Relaxed structures from a DFT study of these cases:
- C on O's site with added H near the interface of amorphous HfO2 on amorphous InGaZnO4
- C on O's site near the interface of amorphous HfO2 on amorphous InGaZnO4

They can include metastable forms and reference structures, such as a clean host or a free molecule. Learned potentials proposed many of the starting structures, and made any amorphous part.

A periodic cell (CGa20HHf40In20O159Zn20, charge -1), relaxed in r2SCAN:
261
Lattice="11 0 0 0 11 0 0 0 26.3517" pbc="T T T"
O 5.967 8.368 0.09
In 1.582 9.424 0.144
H 9.479 4.654 0.275
O 4.286 5.711 0.42
O 5.311 0.055 0.485
O 3.306 8.313 0.633
C 10.238 5.337 0.655
Ga 0.857 4.247 0.765
Zn 5.212 2.006 1.017
In 9.095 2.396 1.078
O 0.143 7.907 1.076
O 7.663 9.701 1.5
Zn 6.983 7.58 1.613
O 7.171 5.484 1.726
In 4.739 9.552 1.763
In 9.723 9.5 1.856
O 0.772 10.274 1.939
In 1.935 1.048 1.995
O 1.862 5.392 2.028
Zn 7.221 0.49 2.05
O 0.93 2.892 2.148
O 6.814 2.459 2.172
Ga 9.037 5.59 2.237
In 3.627 6.596 2.209
O 3.755 2.16 2.313
O 8.749 7.502 2.447
Ga 0.691 6.804 2.475
O 9.182 0.893 2.702
O 9.173 3.719 2.846
Zn 6.185 4.185 2.817
O 5.32 7.779 2.783
Zn 2.909 3.774 2.943
O 3.234 10.451 2.922
O 2.005 7.847 3.167
O 5.885 10.889 3.43
O 4.537 4.874 3.478
Ga 1.621 9.618 3.615
O 10.509 6 3.68
Zn 4.26 0.92 3.8
In 0.105 3.913 3.85
Zn 8.132 2.405 3.941
O 10.325 9.32 3.969
O 1.244 0.625 4.146
In 10.201 0.397 4.593
O 7.666 6 4.596
In 9.124 7.628 4.573
O 1.999 4.023 4.677
In 5.799 7.156 4.73
Ga 6.841 10.382 4.886
O 3.697 6.819 4.99
O 6.74 3.238 5.06
O 7.265 8.651 5.053
O 10.241 2.637 5.243
O 8.18 0.675 5.287
O 3.733 1.731 5.461
O 2.052 9.427 5.489
In 3.676 4.798 5.581
Ga 7.255 4.788 5.902
In 2.01 0.636 6.13
Zn 5.416 2.161 6.128
Ga 3.006 8.006 6.16
O 5.974 0.095 6.374
O 5.636 5.573 6.36
O 9.92 7.547 6.523
O 10.955 10.769 6.524
O 4.746 8.477 6.771
Zn 0.4 8.824 6.776
Ga 10.652 3.069 6.975
Ga 7.746 0.99 7.121
O 8.341 4.896 7.405
O 1.828 7.443 7.443
O 0.073 4.782 7.476
Ga 4.869 10.148 7.51
O 3.283 4.493 7.619
Ga 9.757 6.112 7.607
O 1.005 1.936 7.658
O 6.475 2.259 7.745
Zn 5.575 6.965 7.729
O 3.142 10.753 7.744
O 9.2 2.184 7.795
Zn 1.751 5.619 8.106
O 8.462 10.617 8.119
In 10.409 0.416 8.466
O 7.22 7.272 8.693
In 7.823 3.48 8.944
O 0.596 9.563 8.856
O 5.749 10.418 9.084
Zn 2.059 2.293 9.183
Ga 4.218 4.54 9.281
O 4.54 6.442 9.279
O 10.265 6.701 9.344
In 7.574 9.191 9.274
Ga 2.375 10.005 9.277
Zn 5.535 1.409 9.461
O 3.964 2.681 9.571
O 6.121 4.476 10.038
O 3.658 8.904 9.979
O 2.415 5.417 10.137
Ga 10.902 8.355 10.082
O 2.185 0.472 10.321
O 7.214 1.965 10.303
O 10.117 0.958 10.436
Ga 3.17 7.155 10.542
O 9.05 3.981 10.596
In 6.357 6.596 10.561
O 9.283 9.062 10.625
Ga 9.653 5.706 10.786
O 1.375 2.772 10.963
O 1.407 7.936 11.076
O 6.499 8.78 11.101
Ga 4.937 9.869 11.066
O 5.106 0.692 11.331
In 8.34 0.645 11.384
Zn 0.675 0.632 11.576
In 3.425 1.844 11.586
O 8.207 6.448 11.619
Zn 6.782 3.335 11.718
Ga 1.73 4.427 11.656
O 0.015 5.233 11.916
O 4.567 6.76 11.891
O 3.533 3.924 12.141
In 9.889 3.245 12.453
In 8.601 8.46 12.574
O 0.285 9.975 12.574
O 4.214 9.43 12.727
O 7.968 2.182 12.905
Ga 4.497 5.232 12.883
Ga 1.074 8.357 12.961
O 8.124 10.518 13.069
O 10.823 1.586 13.205
O 6.22 4.538 13.153
O 2.697 1.028 13.343
O 2.018 6.714 13.433
O 10.408 7.506 13.372
Zn 5.505 8.231 13.387
O 1.22 3.951 13.575
Zn 7.788 5.8 13.712
O 7.2 7.611 13.8
O 9.4 4.619 13.996
Zn 10.316 10.757 13.982
Hf 0.232 5.739 14.129
Zn 3.349 10.334 14.153
Hf 1.485 2.159 14.456
Hf 7.489 1.011 14.654
O 4.268 5.53 14.707
O 1.884 8.896 14.714
O 5.711 2.303 15.068
Hf 3.002 7.149 15.234
O 4.7 8.251 15.223
Hf 5.69 4.267 15.391
O 9.047 10.946 15.437
O 0.739 0.369 15.525
O 8.491 2.406 15.747
O 7.345 5.263 15.709
O 6.126 10.906 15.701
O 2.933 2.667 15.834
O 1.65 5.668 15.804
O 0.153 2.858 15.89
O 10.205 6.045 15.918
O 3.452 10.749 16.062
Hf 9.2 4.313 16.234
Hf 4.563 1.331 16.535
Hf 10.091 1.24 16.621
O 7.551 8.349 16.668
Hf 5.788 9.114 16.68
Hf 1.339 9.761 16.676
O 10.848 8.313 17.027
O 2.434 7.868 17.096
O 5.395 4.266 17.324
Hf 0.628 6.455 17.421
Hf 1.775 3.372 17.462
O 10.857 4.304 17.673
O 5.115 7.426 17.809
O 10.475 10.628 17.816
Hf 9.03 8.903 17.913
O 8.278 4.63 17.994
O 5.884 1.488 18.06
Hf 6.643 6.067 18.096
O 9.334 2.021 18.329
O 3.486 2.293 18.267
O 2.273 10.252 18.32
O 1.045 1.882 18.491
O 2.106 5.171 18.514
O 5.115 9.915 18.513
O 7.967 10.496 18.54
O 8.062 7.295 18.942
Hf 3.533 8.505 18.984
Hf 5.269 3.231 19.207
O 10.574 6.13 19.197
Hf 9.743 3.845 19.351
Hf 2.554 0.852 19.635
O 5.762 5.341 19.644
O 1.633 7.774 19.6
Hf 6.282 0.198 19.735
Hf 9.607 0.467 19.656
O 9.933 8.879 19.841
O 6.914 2.719 20.219
Hf 1.331 5.762 20.343
O 4.605 1.293 20.368
O 0.476 0.165 20.546
Hf 9.239 6.944 20.595
O 4.216 7.581 20.611
O 2.987 9.935 20.578
O 0.437 4.005 20.653
O 8.696 4.961 20.657
O 9.661 2.244 20.802
O 4.109 3.829 20.769
O 8.056 0.151 20.929
Hf 0.767 9.122 20.971
O 2.255 1.955 21.343
O 5.955 9.832 21.39
Hf 4.564 5.716 21.565
O 0.087 7.002 21.625
Hf 0.374 2.224 21.89
Hf 7.619 3.649 21.92
O 7.926 7.695 21.892
O 2.472 5.915 21.951
O 6.373 5.231 22.202
Hf 4.117 2.328 22.307
Hf 4.117 9.219 22.258
O 10.075 9.441 22.397
Hf 7.829 9.696 22.368
O 2.023 8.66 22.524
O 4.073 0.204 22.815
O 6.154 2.482 22.897
O 4.949 7.366 23.096
O 4.05 4.251 23.216
O 8.551 5.148 23.239
O 0.484 0.773 23.384
O 8.746 2.652 23.386
Hf 1.416 6.933 23.423
O 0.448 3.33 23.561
Hf 7.12 6.645 23.566
O 7.106 8.72 24.043
O 8.498 10.93 23.955
O 3.168 2.021 24.202
Hf 10.368 10.235 24.245
O 10.857 5.973 24.32
O 6.136 0.237 24.517
Hf 9.788 4.153 24.465
O 3.868 9.294 24.513
Hf 7.235 1.955 24.619
O 2.82 6.318 24.694
O 0.584 8.456 24.778
Hf 4.172 0.257 24.876
O 5.743 5.754 24.86
Hf 1.229 1.8 25.049
Hf 3.94 4.298 25.187
Hf 4.447 7.407 25.314
O 8.236 6.588 25.364
O 5.407 2.874 25.648
O 8.111 3.566 25.741
Hf 7.284 9.939 25.745
O 0.271 0.114 25.814
Hf 10.081 7.187 25.763
O 9.275 9.188 25.844
O 10.633 2.734 25.984
O 2.175 3.593 25.997
Zn 6.967 5.101 26.206
O 2.622 0.531 26.289
O 7.937 0.943 26.344

A periodic cell (CGa20HHf40In20O159Zn20, charge +1), relaxed in r2SCAN:
261
Lattice="11 0 0 0 11 0 0 0 26.3517" pbc="T T T"
In 1.966 9.387 0.034
O 7.918 1.15 0.067
H 9.742 5.534 0.138
O 6.07 8.384 0.101
O 4.425 5.658 0.418
O 5.227 0.067 0.463
O 3.466 8.177 0.695
Ga 0.875 4.312 0.772
Zn 5.189 2.023 1.024
In 9.634 2.09 0.965
C 10.395 5.607 1.018
O 10.989 6.995 1.109
O 7.565 9.81 1.521
Zn 6.997 7.48 1.595
O 7.163 5.413 1.74
O 0.731 9.959 1.679
In 4.876 9.528 1.817
In 1.81 0.926 1.869
In 9.614 9.57 1.935
O 0.659 2.727 1.954
Zn 7.252 0.623 2.066
O 3.591 2.081 2.194
O 1.934 5.234 2.165
In 3.693 6.514 2.192
O 6.557 2.381 2.425
Ga 8.946 5.49 2.412
O 8.746 7.525 2.458
O 9.305 0.712 2.63
O 3.157 10.385 2.746
O 9.167 3.579 2.786
Ga 0.789 6.581 2.833
O 5.368 7.707 2.793
Zn 2.989 3.669 3.009
Zn 6.202 4.189 2.972
O 2.018 7.813 3.08
O 5.807 10.808 3.41
O 4.511 4.842 3.523
Ga 1.572 9.563 3.555
Zn 4.176 0.861 3.69
In 0.092 3.724 3.821
Zn 8.066 2.413 3.945
O 10.473 5.858 3.864
O 1.185 0.531 4
O 10.399 9.258 3.955
O 7.681 5.948 4.523
In 10.173 0.344 4.631
In 9.109 7.619 4.603
O 1.972 3.91 4.663
In 5.773 7.178 4.77
Ga 6.794 10.367 4.863
O 3.638 6.81 4.957
O 7.274 8.647 5.044
O 6.7 3.275 5.075
O 8.133 0.687 5.21
O 10.234 2.534 5.253
O 3.706 1.648 5.377
O 2.079 9.421 5.41
In 3.625 4.815 5.591
Ga 7.248 4.809 5.914
In 2.001 0.578 6.08
Zn 5.365 2.136 6.098
Ga 2.999 8.013 6.147
O 5.957 0.088 6.349
O 5.637 5.633 6.326
O 9.9 7.532 6.537
O 10.974 10.72 6.501
O 4.758 8.462 6.715
Zn 0.394 8.783 6.821
Ga 10.644 3.037 6.983
Ga 7.713 0.977 7.1
O 8.332 4.884 7.401
O 1.818 7.424 7.411
O 0.07 4.756 7.454
Ga 4.863 10.129 7.493
O 0.997 1.89 7.63
O 3.275 4.481 7.602
Ga 9.756 6.085 7.617
O 6.442 2.249 7.709
O 3.121 10.69 7.71
O 9.176 2.158 7.776
Zn 5.556 6.97 7.753
O 8.457 10.577 8.04
Zn 1.735 5.604 8.13
In 10.389 0.384 8.454
O 7.207 7.256 8.697
O 0.584 9.534 8.846
In 7.79 3.461 8.935
O 5.752 10.405 9.051
Zn 2.031 2.252 9.176
Ga 4.199 4.52 9.287
O 4.509 6.427 9.269
O 10.264 6.673 9.346
In 7.563 9.183 9.259
Ga 2.369 9.981 9.275
Zn 5.497 1.381 9.451
O 3.935 2.659 9.557
O 6.095 4.464 10.023
O 3.652 8.89 9.992
O 2.395 5.389 10.118
Ga 10.891 8.335 10.091
O 2.158 0.452 10.302
O 7.174 1.948 10.278
O 10.085 0.93 10.417
O 9.026 3.965 10.58
In 6.331 6.584 10.566
Ga 3.155 7.134 10.551
O 9.266 9.04 10.606
Ga 9.631 5.688 10.79
O 1.344 2.74 10.955
O 1.4 7.911 11.071
O 6.489 8.763 11.093
Ga 4.92 9.83 11.105
O 5.069 0.657 11.319
In 8.302 0.635 11.363
Zn 0.646 0.614 11.566
In 3.397 1.823 11.584
Ga 1.706 4.395 11.644
O 8.182 6.427 11.628
Zn 6.745 3.323 11.707
O 0.004 5.206 11.908
O 4.545 6.74 11.884
O 3.506 3.908 12.128
In 9.856 3.217 12.436
In 8.575 8.441 12.556
O 0.274 9.947 12.557
O 4.218 9.397 12.777
O 7.922 2.16 12.883
Ga 4.46 5.22 12.888
Ga 1.06 8.33 12.961
O 8.065 10.494 13.031
O 6.187 4.523 13.144
O 10.775 1.554 13.202
O 2.649 1.003 13.333
O 10.392 7.479 13.344
O 2.017 6.694 13.437
Zn 5.513 8.239 13.475
O 1.192 3.914 13.585
Zn 7.764 5.784 13.7
O 7.212 7.615 13.846
O 9.39 4.592 13.975
Zn 10.27 10.71 13.951
Hf 0.227 5.72 14.109
Zn 3.287 10.312 14.153
Hf 1.435 2.118 14.458
Hf 7.423 0.968 14.617
O 4.257 5.515 14.714
O 1.849 8.858 14.734
O 5.655 2.257 15.059
Hf 2.99 7.137 15.258
O 4.711 8.217 15.315
Hf 5.676 4.237 15.383
O 8.969 10.878 15.388
O 0.674 0.316 15.51
O 8.436 2.36 15.702
O 7.347 5.208 15.667
O 6.091 10.837 15.72
O 2.884 2.615 15.84
O 1.647 5.657 15.812
O 0.101 2.797 15.926
O 10.194 6.021 15.89
O 3.357 10.729 16.058
Hf 9.19 4.268 16.177
Hf 4.527 1.266 16.515
Hf 10.006 1.159 16.558
Hf 1.316 9.744 16.705
Hf 5.841 9.049 16.759
O 7.517 8.053 16.918
O 2.399 7.86 17.13
O 10.8 8.275 17.111
O 5.387 4.292 17.32
Hf 0.588 6.422 17.408
Hf 1.766 3.359 17.463
O 10.884 4.349 17.638
O 10.49 10.614 17.82
O 8.307 4.626 17.947
O 5.087 7.422 17.902
O 5.865 1.488 18.029
Hf 6.752 6.123 18.113
Hf 9.043 8.768 18.124
O 9.329 1.993 18.277
O 3.477 2.285 18.255
O 2.26 10.275 18.349
O 2.113 5.157 18.529
O 5.108 9.941 18.513
O 7.964 10.414 18.55
O 1.033 1.994 18.661
Hf 3.553 8.516 18.992
Hf 5.23 3.232 19.125
O 8.113 7.201 19.186
Hf 9.818 3.792 19.279
O 10.59 6.162 19.29
Hf 9.68 0.44 19.625
Hf 6.318 0.266 19.728
Hf 2.564 0.859 19.667
O 5.836 5.314 19.671
O 1.682 7.798 19.691
O 9.981 8.94 19.978
O 6.851 2.547 20.164
Hf 1.377 5.782 20.326
O 4.571 1.293 20.37
O 8.645 4.811 20.52
O 0.514 0.18 20.616
O 3 9.944 20.617
O 9.71 2.219 20.724
O 0.421 4.058 20.708
O 4.283 7.627 20.653
O 4.159 3.85 20.756
O 8.116 0.196 20.909
Hf 9.257 6.731 20.885
Hf 0.801 9.132 21.03
O 2.279 2.008 21.379
O 5.985 9.951 21.436
Hf 4.679 5.73 21.528
Hf 7.542 3.593 21.724
O 0.166 7.04 21.726
Hf 0.386 2.272 21.844
O 2.559 5.923 21.939
O 7.913 7.874 21.855
O 6.498 5.26 22.249
Hf 4.182 9.255 22.23
Hf 4.137 2.369 22.287
Hf 7.905 9.821 22.386
O 2.09 8.687 22.608
O 10.074 9.561 22.613
O 8.914 5.654 22.84
O 4.042 0.244 22.852
O 6.176 2.479 22.885
O 5.054 7.464 23.117
O 8.779 2.877 23.186
O 4.157 4.312 23.176
Hf 1.574 6.929 23.385
O 0.6 0.873 23.452
O 0.459 3.452 23.493
Hf 7.218 6.779 23.536
O 8.521 0.187 24.016
O 7.218 8.853 24.105
Hf 9.719 4.427 24.246
O 3.269 2.186 24.285
Hf 10.391 10.518 24.371
O 0.057 6.107 24.495
O 6.135 0.382 24.573
Hf 7.352 2.063 24.56
O 3.856 9.324 24.643
O 2.948 6.321 24.706
Hf 4.156 0.323 24.859
O 5.894 5.857 24.858
O 0.636 8.73 24.912
Hf 1.194 2.123 24.999
Hf 3.975 4.329 25.142
O 8.462 6.607 25.194
Hf 4.584 7.409 25.313
O 8.143 3.804 25.424
Hf 10.136 7.465 25.677
O 5.536 3.067 25.766
Hf 7.23 10.077 25.79
O 10.657 3.323 25.882
O 10.877 0.809 25.961
O 2.231 3.704 26.032
O 9.314 9.35 25.95
O 2.429 0.471 26.127
Zn 6.727 4.827 26.298

A periodic cell (CGa20HHf40In20O159Zn20, charge +1), relaxed in r2SCAN:
261
Lattice="11 0 0 0 11 0 0 0 26.3517" pbc="T T T"
O 7.938 1.145 0.076
Zn 6.416 4.972 0.089
O 6.082 8.337 0.113
In 1.887 9.296 0.133
H 8.332 3.797 0.246
O 4.461 5.572 0.435
O 5.23 0.053 0.454
Ga 0.848 4.385 0.728
O 3.491 8.156 0.664
C 10.479 5.785 0.823
In 9.75 1.942 1.022
Zn 5.218 2.005 1.046
O 0.141 7.205 1.152
O 7.573 9.793 1.526
Zn 7.001 7.513 1.665
O 0.735 9.995 1.742
O 7.205 5.42 1.783
In 4.879 9.523 1.814
In 1.869 0.914 1.878
O 0.712 2.716 1.92
In 9.635 9.482 1.931
Zn 7.27 0.613 2.081
O 3.629 2.076 2.202
O 1.97 5.223 2.153
Ga 9.065 5.528 2.186
In 3.719 6.5 2.2
O 6.612 2.402 2.399
O 8.761 7.51 2.46
O 9.309 0.662 2.667
O 9.224 3.59 2.653
Ga 0.818 6.588 2.803
O 5.362 7.712 2.82
O 3.178 10.374 2.772
Zn 3.015 3.674 2.998
Zn 6.278 4.192 3.068
O 2.072 7.801 3.119
O 5.827 10.817 3.403
O 4.542 4.832 3.537
Ga 1.587 9.548 3.584
Zn 4.2 0.856 3.71
In 0.113 3.733 3.775
O 10.471 5.843 3.795
Zn 8.171 2.444 3.933
O 1.202 0.532 4.025
O 10.418 9.216 3.971
In 10.188 0.3 4.641
O 7.626 5.979 4.611
In 9.11 7.566 4.602
O 1.978 3.889 4.652
In 5.77 7.172 4.813
Ga 6.816 10.366 4.857
O 3.649 6.783 4.996
O 7.285 8.648 5.025
O 6.761 3.271 5.056
O 8.155 0.676 5.217
O 10.192 2.563 5.201
O 3.728 1.667 5.382
O 2.09 9.415 5.434
In 3.619 4.782 5.609
Ga 7.233 4.8 5.963
In 2.018 0.585 6.084
Zn 5.403 2.132 6.08
Ga 3 7.998 6.165
O 5.965 0.083 6.34
O 5.603 5.57 6.385
O 9.908 7.518 6.535
O 10.983 10.718 6.513
O 4.767 8.453 6.722
Zn 0.393 8.778 6.824
Ga 10.639 3.04 6.943
Ga 7.729 0.971 7.095
O 0.068 4.752 7.438
O 8.335 4.88 7.434
O 1.818 7.425 7.433
Ga 4.873 10.127 7.487
O 0.999 1.904 7.603
O 3.243 4.46 7.622
Ga 9.758 6.081 7.624
O 6.46 2.248 7.7
O 3.134 10.696 7.711
O 9.19 2.155 7.762
Zn 5.552 6.955 7.765
Zn 1.723 5.602 8.142
O 8.466 10.577 8.05
In 10.398 0.392 8.459
O 7.203 7.255 8.702
O 0.585 9.537 8.849
In 7.801 3.449 8.945
O 5.757 10.405 9.048
Zn 2.03 2.268 9.158
Ga 4.197 4.515 9.289
O 4.505 6.42 9.28
In 7.565 9.182 9.262
Ga 2.372 9.983 9.272
Zn 5.499 1.379 9.447
O 10.27 6.671 9.35
O 3.938 2.653 9.556
O 6.096 4.458 10.028
O 3.654 8.89 9.988
O 2.387 5.396 10.128
Ga 10.893 8.338 10.092
O 2.151 0.458 10.29
O 7.175 1.94 10.281
O 10.084 0.938 10.42
O 9.031 3.964 10.586
In 6.331 6.58 10.57
Ga 3.152 7.136 10.556
O 9.268 9.04 10.61
Ga 9.632 5.689 10.793
O 1.345 2.745 10.943
O 1.402 7.922 11.076
O 6.489 8.766 11.096
Ga 4.92 9.832 11.102
O 5.067 0.657 11.316
In 8.304 0.631 11.371
Zn 0.646 0.618 11.565
In 3.392 1.821 11.575
Ga 1.705 4.394 11.644
O 8.182 6.428 11.629
Zn 6.736 3.316 11.71
O 0.004 5.208 11.911
O 4.546 6.743 11.89
O 3.506 3.907 12.124
In 9.854 3.218 12.438
In 8.577 8.443 12.56
O 0.271 9.958 12.563
O 4.21 9.4 12.771
O 7.92 2.161 12.889
Ga 4.457 5.218 12.887
Ga 1.06 8.341 12.963
O 8.084 10.498 13.046
O 6.184 4.522 13.143
O 10.777 1.56 13.204
O 2.647 1.006 13.33
O 10.394 7.484 13.341
O 2.017 6.702 13.437
Zn 5.507 8.235 13.461
O 1.196 3.917 13.585
Zn 7.758 5.788 13.693
O 7.207 7.619 13.842
O 9.389 4.598 13.972
Zn 10.263 10.721 13.956
Hf 0.23 5.726 14.104
Zn 3.293 10.318 14.154
Hf 1.436 2.122 14.459
Hf 7.429 0.979 14.631
O 4.253 5.518 14.713
O 1.847 8.867 14.733
O 5.662 2.264 15.066
Hf 2.989 7.142 15.254
O 4.706 8.226 15.302
Hf 5.674 4.244 15.385
O 8.975 10.892 15.408
O 0.67 0.325 15.522
O 8.44 2.369 15.725
O 7.343 5.222 15.657
O 6.096 10.848 15.724
O 2.887 2.622 15.84
O 1.647 5.66 15.812
O 0.106 2.803 15.93
O 10.196 6.037 15.882
O 3.366 10.735 16.058
Hf 9.19 4.285 16.166
Hf 4.529 1.275 16.522
Hf 10.01 1.172 16.582
Hf 1.309 9.747 16.701
Hf 5.829 9.058 16.751
O 7.513 8.077 16.916
O 2.395 7.867 17.123
O 10.795 8.286 17.112
O 5.393 4.292 17.32
Hf 0.586 6.43 17.403
Hf 1.765 3.369 17.46
O 10.876 4.357 17.635
O 10.474 10.625 17.84
O 8.302 4.636 17.926
O 5.08 7.428 17.884
O 5.869 1.491 18.041
Hf 6.749 6.136 18.106
Hf 9.039 8.791 18.122
O 9.327 1.995 18.321
O 3.477 2.289 18.255
O 2.246 10.287 18.343
O 2.107 5.166 18.523
O 5.105 9.946 18.513
O 7.959 10.434 18.576
O 1.026 2.008 18.659
Hf 3.544 8.525 18.979
Hf 5.243 3.236 19.133
O 8.114 7.213 19.177
Hf 9.803 3.8 19.276
O 10.582 6.158 19.283
Hf 6.314 0.27 19.743
Hf 9.655 0.445 19.659
Hf 2.556 0.869 19.66
O 5.813 5.338 19.655
O 1.67 7.8 19.673
O 9.974 8.966 19.971
O 6.843 2.543 20.199
Hf 1.375 5.787 20.323
O 4.559 1.284 20.371
O 8.581 4.803 20.46
O 0.493 0.205 20.625
O 4.272 7.63 20.627
O 2.993 9.952 20.604
O 4.146 3.844 20.739
O 0.408 4.061 20.701
O 9.639 2.259 20.819
Hf 9.259 6.694 20.86
O 8.108 0.185 20.951
Hf 0.79 9.139 21.015
O 2.268 2.012 21.376
O 5.989 9.934 21.448
Hf 4.679 5.728 21.497
O 0.17 7.047 21.707
Hf 7.604 3.56 21.773
Hf 0.38 2.28 21.854
O 2.567 5.932 21.927
O 7.94 7.84 21.86
O 6.487 5.204 22.23
Hf 4.184 9.253 22.213
Hf 4.132 2.35 22.273
Hf 7.907 9.791 22.411
O 2.083 8.714 22.592
O 10.086 9.54 22.604
O 4.026 0.249 22.847
O 8.916 5.523 22.755
O 6.157 2.448 22.883
O 5.049 7.419 23.059
O 4.129 4.291 23.154
O 8.649 2.933 23.436
Hf 1.597 6.955 23.37
O 0.565 0.859 23.456
O 0.391 3.439 23.515
Hf 7.226 6.716 23.485
O 8.515 0.073 24.063
O 7.201 8.768 24.117
O 3.23 2.17 24.292
Hf 9.704 4.513 24.348
O 0.072 6.095 24.374
Hf 10.408 10.437 24.381
O 6.13 0.329 24.563
Hf 7.213 2.039 24.647
O 3.938 9.293 24.55
O 2.96 6.309 24.719
O 5.876 5.851 24.815
Hf 4.13 0.284 24.86
O 0.663 8.677 24.925
Hf 1.149 2.108 24.993
Hf 3.911 4.299 25.095
O 8.517 6.419 25.064
Hf 4.605 7.428 25.251
O 5.501 3.014 25.727
O 8.032 3.873 25.685
Hf 10.142 7.323 25.684
Hf 7.264 10.022 25.788
O 10.578 3.3 25.915
O 10.892 0.754 25.964
O 2.168 3.716 25.981
O 9.318 9.268 25.984
O 2.433 0.38 26.132
